* V2NiRh [Cmcm]: RPA@r2SCAN energy relative to the composition-weighted average of VRh and VNi in their Cmmm forms 0.927 meV atom⁻¹